DFT results

Q: What does B2GP-PLYP-D3(BJ)//ωB97X-D3(BJ) give for electron ionization of gaseous Ni(PF3)3 with neutral loss of Ni(PF3)2 to leave PF3⁺ and 2 free electrons (remark: not checked against measurements)?
A: The thermochemical threshold energy at 0 K is 13.05 eV.

Q: What does CCSD(T)//ωB97X-D3(BJ) give for the AsOI + I⁻ channel of DEA to gaseous AsOI2 (remark: not checked against measurements)?
A: The thermochemical threshold energy at 0 K is -2.64 eV.

Task: estimate the B2GP-PLYP-D3(BJ)//ωB97X-D3(BJ) result for the gas-phase ion-pair formation e⁻ + Hf(NMe2)2(OiPr) → Hf(NMe2)2⁺ + OiPr⁻ + e⁻ (remark: not checked against measurements).
Answer: thermochemical threshold energy at 0 K 9.06 eV

Task: estimate the ωB97M-V//ωB97X-D3(BJ) result for the gas-phase dissociative electron attachment e⁻ + InMeBr2 → InBr2⁻ + CH3 (remark: not checked against measurements).
Answer: thermochemical threshold energy at 0 K -0.67 eV

Task: estimate the PBE0-D3(BJ)//ωB97X-D3(BJ) result for dissociative ionization of gaseous Ge(SH)4 to Ge(SH)3⁺ + SH + 2e⁻ by electron impact (remark: not checked against measurements).
Answer: thermochemical threshold energy at 0 K 10.06 eV

Task: estimate the r²SCAN-D4//ωB97X-D3(BJ) result for the gas-phase dissociative ionization e⁻ + Ru(dmbd)(CO)3 → Ru(dmbd)(CO)2⁺ + CO + 2 e⁻ (dmbd: 2,3-dimethylbutadiene) (remark: not checked against measurements).
Answer: thermochemical threshold energy at 0 K 8.88 eV

Q: What does PBE0-D3(BJ)//ωB97X-D3(BJ) give for the gas-phase dissociative electron attachment e⁻ + CF2=CFCH=CH2 → C2F3⁻ + C2H3 (parent molecule: 1,1,2-trifluoro-1,3-butadiene) (remark: not checked against measurements)?
A: The thermochemical threshold energy at 0 K is 3.14 eV.

Q: What does r²SCAN-D4//ωB97X-D3(BJ) give for the gas-phase dissociative ionization e⁻ + SnCl4(OH2) → SnCl3(OH2) + Cl⁺ + 2 e⁻ (remark: not checked against measurements)?
A: The thermochemical threshold energy at 0 K is 16.41 eV.